First-principles data

## GeSc2SeTe3 (010) [Imm2, #44], 5.8 Å film
DFT-PBEsol results
electron affinity: 4.27 eV

## wurtzite CdS (10-10), 3.6 Å film
DFT (LDA) results
electron affinity: 4.16 eV
experiment: CdS (P63mc): electron affinity 4.5 eV (n-type)

## BiSbSTe2, sheet
DFT (LDA) results
electron affinity: 4.77 eV

## Ge4H, sheet
hybrid DFT (HSE06) results
electron affinity: 3.71 eV

## Pb2SSe (11-20) [R-3m, #166], 8.5 Å film
DFT-PBE results
electron affinity: 3.40 eV

## BaCa2F6 (10-10) [P-3m1, #164], 7.0 Å film
HSE06@PBE results
electron affinity: 1.17 eV

## stishovite (SiO2) [P4_2/mnm, #136], (001) face, 5.3 Å film
DFT (LDA) results
electron affinity: 3.75 eV
experiment: SiO2 (amorphous): electron affinity 0.9 eV (300 K, approximate)

## Bi3SbTe6, sheet
PBEsol+D3(BJ) results
electron affinity: 4.57 eV

## MgCdSe2 [P3m1], (11-20) surface, 8.6 Å film
DFT-PBE results
electron affinity: 4.01 eV

## SnPtSe4, sheet
DFT-PBE results
electron affinity: 4.58 eV

## Al4In2Te3Se3, sheet
r2SCAN+D4 results
remark: doubtful
electron affinity: 3.58 eV

## GeSnO4 (100) [Cmmm, #65], 9.8 Å film
DFT (LDA) results
electron affinity: 7.48 eV